1. reaction Ru(CH2CHCHCH2)(PhEt)* + O* → Ru(CH2CHCHCH2)* + cyclo[C(CH2CH3)(O)CHCHCHCHCH]* on Ru(0001), PhEt: ethylbenzene: r2SCAN+rVV10//rev-vdW-DF2 (remark: this method puts whole depositions too far uphill) ΔEr (each adsorbed species calculated separately) 0.37 eV
2. cyclo[CCCCHCH(O)CH]* + O* → cyclo[CCCCCH(O)CH]* + OH* on Mo(110): RPBE//rev-vdW-DF2 (remark: not checked against measurements) ΔEr (each adsorbed species calculated separately) 0.99 eV
3. CCHCC* → CHC* + C2* on Al/Co-terminated CoAl(110): RPBE//rev-vdW-DF2 (remark: not checked against measurements; the program warned about an electronic state) ΔEr (each adsorbed species calculated separately) 0.64 eV
4. the reaction CoCl2* → CoCl* + Cl* on Co/Si-terminated CoSi2(110): r2SCAN+rVV10//rev-vdW-DF2 (remark: this method puts whole depositions too far uphill) ΔEr (each adsorbed species calculated separately) -1.00 eV
5. otherwise clean GaAs(001)-c(4×4)β, reaction C2H5* → H* + C2H4(g) (β-hydride elimination; the group's β H atom goes to a surface As atom that is bonded to its site) at the two atoms of one dimer (As-C2H5 and bare As), the dimer is the middle one of its block, 1.28 nm² cell: HSE06-D3(BJ)//r2SCAN+rVV10 (remark: not checked against measurements; other bonds change too) ΔE_rxn (separated products) 1.82 eV, reaction energy ΔE before by-product desorption, products adsorbed 1.61 eV, desorption energy of the volatile product 0.21 eV
6. reaction Ti(NH2)CpCl3* → Ti(NH2)CpCl2* + Cl* on N/Ti-terminated TiN(100): optB88-vdW//rev-vdW-DF2 (remark: this method puts whole depositions too far uphill) ΔEr (each adsorbed species calculated separately) -0.09 eV
7. amorphous WO3, OH coverage 4.1 nm⁻² (native WOx model), reaction O-H* + Mo(NtBu)2(NMe2)2 → O-Mo(NtBu)(NHtBu)(NMe2)2* (Mo(NtBu)2(NMe2)2 = bis(tert-butylimido)bis(dimethylamido)molybdenum), 1.46 nm² cell: r2SCAN+rVV10 (remark: not checked against measurements; one patch of a glass that a learned potential made) ΔE_rxn (separated reactants → adsorbed products) -2.00 eV
8. organosilicate glass (SiCOH) with CH3/Si = 1/3 (Si30C10O55H30 model), reaction Si-CH3 + HCl → Si-Cl + CH4 of one molecule with one Si-CH3 bond, at one 1.84 Å bond picked for a low product, with the attacked Si bonded to 3 O and 1 C, and the leaving C to 3 H and 1 Si at angles of 111°, 111° and 111° to the bond: PBE0-D3(BJ) on r2SCAN+rVV10 geometries (remark: the same calculation in r2SCAN+rVV10 missed its lab check on reaction energies; the glass is a bond-switching model) E(reacted glass) + E(gas-phase by-product) − E(pristine glass) − E(gas-phase reactant) -0.98 eV
9. CHCHC* → C2H2* + C* on Si-terminated TiSi2(111) in the C54 structure: r2SCAN+rVV10//rev-vdW-DF2 (remark: not checked against measurements; the surface itself rearranges) ΔEr (each adsorbed species calculated separately) -0.03 eV
10. decomposition of adsorbed MoBr to Mo and Br adatoms on Si-terminated tetragonal-phase MoSi2(112) already carrying 12.1 O adatoms per square nanometer, 1.24 nm² cell: RPBE//rev-vdW-DF2 (remark: this method puts whole depositions too far uphill; the surface itself rearranges; the layer rearranges into a higher form than its reference, and a lower one may exist; an adsorbed atom has sunk below the surface; the layer has a lower arrangement that the search missed; may include a further rebuilding of the surface) ΔEr (each adsorbed species calculated separately) -0.35 eV
11. clean Si(001)-(2×1) surface, εxx = εyy = −3.0%, reaction Ge2H6(g) → GeH3* + GeH3* (dissociative adsorption; the two halves go to facing atoms of two dimer rows) at whichever two nearby dimer atoms give the lowest path (bare Si and bare Si), 2.22 nm² cell: HSE06-D3(BJ)//r2SCAN+rVV10 (remark: not checked against measurements; a state with two lone dangling bonds may have a lower, spin-polarized form) E(product) − E(separated reactants) -2.19 eV
12. amorphous SiO2 with 4.1 OH per nm², reaction CH3O3S* + H* → MeSO3H at a full inhibitor layer of methanesulfonic acid (bound by MeSO3H + OH* → CH3SO3* + H2O; 3.4 per nm²), 1.45 nm² cell: optB88-vdW//r2SCAN+rVV10 (remark: r2SCAN+rVV10 missed its lab check on layers' densities and losses; one patch of a glass that a learned potential made; the slab has a lower form) ΔE_rxn to the separated products 2.03 eV
13. oxygen loss from adsorbed O3 (O3* → O2* + O*) on the Ir(111) slab carrying 1.2 preadsorbed C5H4Me groups per nm², 1.61 nm² cell: optB88-vdW//rev-vdW-DF2 (remark: not checked against measurements; an adsorbed state may be short-lived; it may split as it lands) ΔEr (each adsorbed species calculated separately) -2.13 eV
14. the reaction AlH(N(CH3)2)* → AlH* + N(CH3)2* on Al-terminated Al3Ta(110): rev-vdW-DF2 (remark: this method puts whole depositions too far uphill) ΔEr (each adsorbed species calculated separately) 0.52 eV
15. decomposition of adsorbed Al(N(CH3)2)(acac) to adsorbed Al(acac) and N(CH3)2 fragments on RhAl(110) with Al/Rh termination, acac: acetylacetonate: RPBE//rev-vdW-DF2 (remark: this method puts whole depositions too far uphill) ΔEr (each adsorbed species calculated separately) 0.40 eV
16. W(110) whose terrace holds 3.5 Cl atoms per nm², etch step *WCl3 + *Cl → WCl4(g) (the W is an adatom, and takes Cl from the terrace), 1.13 nm² cell: r2SCAN+rVV10 (remark: not checked against measurements; a structure isn't fully relaxed) E_rxn to the adsorbed product state 0.52 eV
17. PSG with a 1:8 P:Si atomic ratio (modeled as Si32P4O74), reaction P=O + H2O → P(OH)-OH of one molecule with one P=O bond, at one 1.45 Å bond picked for a low transition state, with the attacked P bonded to 4 O, and the double bond's O to 1 P: r2SCAN on r2SCAN+rVV10 geometries (remark: the same calculation in r2SCAN+rVV10 missed its lab check on reaction energies; the glass is a bond-switching model) E(product) − E(empty glass) − E(free molecule) 0.06 eV
18. elementary step SiHBr3* + * → SiHBr2* + Br* on tetragonal WSi2(112) with Si termination: optB88-vdW//rev-vdW-DF2 (remark: not checked against measurements) ΔEr (each adsorbed species calculated separately) -1.49 eV
19. hydrogen-covered Si(001)-(2×1) surface, apart from the reaction site, with one germanium atom in the nearest equivalent top-layer site that has no bond to the reaction site, reaction Cl* + H* → HCl(g) (recombinative desorption) at neighbouring atoms of two dimers in one row (Si-Cl and Si-H), 2.36 nm² cell: HSE06-D3(BJ)//r2SCAN+rVV10 with a ωB97M-V cluster correction (remark: not checked against measurements) reaction energy ΔE before by-product desorption, products adsorbed 3.19 eV
20. decomposition of chemisorbed or physisorbed SiH2F2 to surface-bound SiHF2 and H on Ni/Si-terminated NiSi(111): r2SCAN+rVV10//rev-vdW-DF2 (remark: not checked against measurements) ΔEr (each adsorbed species calculated separately) -1.35 eV
21. the reaction MoO(NH)Cl2* → MoOCl2* + NH* on Mo/N-terminated β-Mo2N(001): rev-vdW-DF2 (remark: this method puts whole depositions too far uphill) ΔEr (each adsorbed species calculated separately) 0.39 eV
22. the reaction CH2C* → CHC* + H* on Ni-terminated δ-Ni2Si(100) (axes b < a < c): rev-vdW-DF2 (remark: not checked against measurements) ΔEr (each adsorbed species calculated separately) 0.62 eV
23. decomposition of chemisorbed or physisorbed AlBrCl to surface-bound AlBr and Cl on Al/Sc-terminated Al3Sc(111): r2SCAN+rVV10//rev-vdW-DF2 (remark: this method puts whole depositions too far uphill) ΔEr (each adsorbed species calculated separately) -0.14 eV
24. the reaction Ir(C2H5)(CO)3* + H* → Ir(CO)3* + C2H6* on Al/Ir-terminated IrAl(110): RPBE//rev-vdW-DF2 (remark: this method puts whole depositions too far uphill) ΔEr (each adsorbed species calculated separately) -0.43 eV
25. hydroxylated m-ZrO2(-111) with 4.5 × 10¹⁴ bridging OH/cm², reaction [C4H8O]H* + Ru(EtCp)2 → [C4H8O]Ru(EtCp)* + EtCpH (Ru(EtCp)2 = bis(ethylcyclopentadienyl)ruthenium) at a full inhibitor layer of butanal (bound by butanal + H* → C4H9O*; 3.0 per nm²), less one molecule per cell,, 1.33 nm² cell: HSE06-D3(BJ)//r2SCAN+rVV10 (remark: not checked against measurements; the separated products may be too high) reaction energy between isolated reactants and isolated products 1.88 eV
26. the reaction cyclo[CH(SiI)CHCHCHCH]* → (Cp)* + SiI* on Si-terminated NbSi2(10-12): rev-vdW-DF2 (remark: not checked against measurements; a pose with a barely broken bond is lower) ΔEr (each adsorbed species calculated separately) -0.30 eV
27. CCHCHCHCCHCHC* → CCHCHCHC* + CHCHC* on Rh(111) precovered with 4.0 N atoms/nm², 1.01 nm² cell: RPBE//rev-vdW-DF2 (remark: not checked against measurements; the layer rearranges into a higher form than its reference, and a lower one may exist) ΔEr (each adsorbed species calculated separately) -0.21 eV
28. hydroxylated monoclinic HfO2(-111), with 2.3 terminal OH and 2.3 bridging OH per nm², reaction O-H* + SiMe2(NMe2)2 → O-SiMe2(NMe2)* + HNMe2 (first ligand exchange), 1.31 nm² cell: rev-vdW-DF2//r2SCAN+rVV10 (remark: not checked against measurements; other bonds change too) energy of the separated products relative to the separated reactants -1.12 eV, product-complex energy relative to the separated reactants (products adsorbed, not yet desorbed) -1.40 eV, desorption energy of the volatile product 0.28 eV
29. beta-Si3N4 (0001) with 6.0 OH and 6.0 NH groups per nm², reaction O-H* + HfCpCl3 → O-Hf(C5H5)Cl2* + HCl (HfCpCl3 = trichloro(cyclopentadienyl)hafnium), 1.50 nm² cell: ωB97M-V//r2SCAN+rVV10 (remark: not checked against measurements; the slab has a lower form) reaction energy between isolated reactants and isolated products -0.39 eV
30. H-terminated 4H-SiC(000-1), reaction H* + H* → H2(g) (recombinative desorption) at two neighbouring top atoms (C-H and C-H), 0.98 nm² cell: r2SCAN+rVV10 (remark: not checked against measurements) ΔE_rxn (separated products) 4.14 eV
31. the reaction CH3CCH* → CH3CC* + H* on Al-terminated RuAl(100): rev-vdW-DF2 (remark: not checked against measurements; the program warned about an electronic state) ΔEr (each adsorbed species calculated separately) 0.41 eV
32. the reaction Ti(C2H5)Br3* → Ti(C2H4)Br3* + H* on Al-terminated γ-TiAl(110): r2SCAN+rVV10//rev-vdW-DF2 (remark: this method puts whole depositions too far uphill; the slab's lower magnetic state isn't used) ΔEr (each adsorbed species calculated separately) 0.07 eV